Simulation summary

Compound	Case	Method	Atomic spin population (Voronoi partitioning) [electrons]
cubic Y₂O₃	Hf(Y)-Hf(Y) complex, charge -1, spin 1/2, on the Y site with 6 O at a mean 2.28 Å and the Y site with 6 O at a mean 2.28 Å, about C1 symmetry, nucleus: Y with 6 O at 2.25 to 2.36 Å, 3.77 Å from the atom with the most spin	PBEsol on HSE06 geometries	0.143